DFT results

harmonic transition-state theory on rev-vdW-DF2 predicts that the reaction CH2C(CH)NH2* → CH2C(CH)NH* + H* on Al/Cu-terminated θ-CuAl2(101) (remark: this method missed its lab check on barriers; the surface itself rearranges) has a log10 of the forward rate constant in s⁻¹ at 200 °C of 0.8, a log10 of the forward rate constant in s⁻¹ at 300 °C of 2.8 and a log10 of the forward rate constant in s⁻¹ at 400 °C of 4.2.